At the MS2 level, HgPbMg₂Se₄ [P3m1] (1/1 SL) shows a formation energy from the elements of -0.76 eV per atom.
According to WC, ZrTiSi₂N₄O₂ [P1] (2/2 SL) has a formation energy from the elements of -1.90 eV per atom.
At the DFT (PBE) level, BaSrZrSnO₆ [P4mm] (1/1 SL) (remark: doubtful: it includes the strain energy of another functional's geometry) shows a formation energy from the elements of -2.66 eV per atom.
According to TPSS, CdMg₃Se₂S₂ [Pm] (2/2 SL) has a formation energy from the elements of -1.21 eV per atom.
According to SCAN, Sc₂TaVAl₂As₂ [Pm] (2/2 SL) (remark: doubtful: it includes the strain energy of another functional's geometry) has a formation energy from the elements of -0.46 eV per atom.
According to DFT (PBEsol), ZrTi₂VSi₄ [Pmmm] has a formation energy from the elements of -0.53 eV per atom.
According to DFT (PBEsol), AlCdC2Ni6 [P4/mmm] (2 + 2 superlattice) has a formation energy from the elements of -0.16 eV per atom.
At the MACE-MPA-0 (machine-learned potential) level, Sc2TaNbO8 [Cmmm] (1 + 1 superlattice) shows a formation energy from the elements of -3.23 eV per atom.